{"formula": "ordered TiPtGe0.25Si0.75", "sg": "I-42m, No. 121", "case": "neutral point defect Ti_Pt, cell size N_atoms = 24", "xc": "DFT (PBEsol)", "remark": "doubtful: the moment doesn't fit the electron count, so bands are partly filled on this k-mesh", "calculated gap between the highest occupied and lowest unoccupied levels [eV]": 0.000}
{"formula": "1T-HfSe2", "case": "point defect Ga_Hf, 25% Ga-doped", "xc": "rev-vdW-DF2", "calculated gap between the highest occupied and lowest unoccupied levels [eV]": 0.000}
{"formula": "In4Al2P5As", "sg": "Pmm2", "case": "Pb substituting for Al (site 1 of 2), 1 in 4", "xc": "HSEsol", "calculated gap between the highest occupied and lowest unoccupied levels [eV]": 0.000}
{"formula": "β-MoSi2", "sg": "P6222", "case": "Se substituting for Mo, 1 in 9", "xc": "hybrid DFT (HSE06)", "calculated gap between the highest occupied and lowest unoccupied levels [eV]": 0.000}
{"formula": "As3Ga7P2Sb2", "sg": "R3m, No. 160", "case": "point defect N_P (site 1 of 2), 25% N-doped", "xc": "DFT (LDA)", "calculated gap between the highest occupied and lowest unoccupied levels [eV]": 0.000}
{"formula": "orthorhombic Bi2O5Si", "sg": "Cmc2_1, No. 36", "case": "point defect Sb_Si, substitution level 1/4", "xc": "GW (G0W0 from HSE06)", "calculated gap between the highest occupied and lowest unoccupied levels [eV]": 2.019}
{"formula": "WMo3Se7Te", "sg": "Pm", "case": "neutral Se-on-Mo antisite (next to 4 Se and 2 Te), 24-atom cell", "xc": "EV93", "calculated gap between the highest occupied and lowest unoccupied levels [eV]": 0.000}
{"formula": "alpha-GeSe", "sg": "Pnma, No. 62", "case": "point defect Pt_Ge, 25% Pt-doped", "xc": "hybrid DFT (HSE06)", "calculated gap between the highest occupied and lowest unoccupied levels [eV]": 0.000}
{"formula": "BCu2InS4", "sg": "I-4, No. 82", "case": "point defect Sb_S, substitution level 1/20", "xc": "PBE0", "calculated gap between the highest occupied and lowest unoccupied levels [eV]": 1.447, "net μ_spin per cell [μB]": 1, "maximum atom-resolved spin moment [μB]": 0.160}
{"formula": "As3Ga4In2Sb3", "sg": "P31m, No. 157", "case": "point defect Pb_In, substitution level 1/6", "xc": "HISS", "calculated gap between the highest occupied and lowest unoccupied levels [eV]": 0.000}
{"formula": "Al3Ga3N5P", "sg": "Pm, No. 6", "case": "neutral point defect Vac_N (site 4 of 5), cell size N_atoms = 24", "xc": "hybrid DFT (HSE06)", "calculated gap between the highest occupied and lowest unoccupied levels [eV]": 0.000}
{"formula": "BiGaZn", "sg": "F-43m, No. 216", "case": "neutral point defect H_i, cell size N_atoms = 24", "xc": "DFT (LDA)", "calculated gap between the highest occupied and lowest unoccupied levels [eV]": 0.000}
{"formula": "Ag2CuAsO4", "sg": "P1", "case": "Cl substituting for O (site 3 of 4), 1 in 16", "xc": "hybrid DFT (HSE06)", "calculated gap between the highest occupied and lowest unoccupied levels [eV]": 1.530, "net μ_spin per cell [μB]": 1, "maximum atom-resolved spin moment [μB]": 0.771}
{"formula": "Al2N7Sc2Y3", "sg": "R-3m, No. 166", "xc": "WC", "calculated gap between the highest occupied and lowest unoccupied levels [eV]": 0.118}
{"formula": "Ga2InP2Sb", "sg": "Cm, No. 8", "case": "neutral point defect Vac_Ga (next to 2 P and 2 Sb), cell size N_atoms = 36", "xc": "vdW-DF-cx", "calculated gap between the highest occupied and lowest unoccupied levels [eV]": 0.000}
{"formula": "CuO3Si", "sg": "Pmma, No. 51", "xc": "M06-2X", "remark": "not the ground state", "calculated gap between the highest occupied and lowest unoccupied levels [eV]": 8.149, "maximum atom-resolved spin moment [μB]": 0.840}
{"formula": "rhombohedral BaBiO3", "sg": "R-3, No. 148", "xc": "r²SCAN+SOC", "calculated gap between the highest occupied and lowest unoccupied levels [eV]": 0.296}
{"formula": "MoO8SiY2", "sg": "C2, No. 5", "case": "neutral point defect Vac_Y (site 2 of 2), cell size N_atoms = 24", "xc": "hybrid DFT (HSE06)", "calculated gap between the highest occupied and lowest unoccupied levels [eV]": 1.875, "net μ_spin per cell [μB]": 3, "maximum atom-resolved spin moment [μB]": 0.680}
{"formula": "rock-salt PbSe", "xc": "PBEsol+U+SOC", "calculated gap between the highest occupied and lowest unoccupied levels [eV]": 0.189}
{"formula": "H4INaO2", "sg": "P-1, No. 2", "case": "point defect Te_I, substitution level 1/6", "xc": "DD-RSH-CAM", "calculated gap between the highest occupied and lowest unoccupied levels [eV]": 3.510, "net μ_spin per cell [μB]": 1, "maximum atom-resolved spin moment [μB]": 0.596}
{"formula": "O8Ti3Zn2", "sg": "C2/m, No. 12", "case": "point defect Sb_Zn, substitution level 1/4", "xc": "hybrid DFT (HSE06)", "calculated gap between the highest occupied and lowest unoccupied levels [eV]": 1.322}
{"formula": "ordered In0.375Al0.625N", "sg": "Cm, No. 8", "case": "neutral point defect Vac_In (site 3 of 3), cell size N_atoms = 48", "xc": "hybrid DFT (HSE06)", "calculated gap between the highest occupied and lowest unoccupied levels [eV]": 1.081, "net μ_spin per cell [μB]": 3, "maximum atom-resolved spin moment [μB]": 0.622}
{"formula": "K2P2Si", "sg": "Ibam, No. 72", "case": "point defect In_Si, substitution level 1/6", "xc": "hybrid DFT (HSE06)", "calculated gap between the highest occupied and lowest unoccupied levels [eV]": 0.000}
{"formula": "TlSe-type InGaTe2", "sg": "I4/mcm", "case": "Mg substituting for Ga, 1 in 8", "xc": "DFT (r2SCAN)", "calculated gap between the highest occupied and lowest unoccupied levels [eV]": 0.000}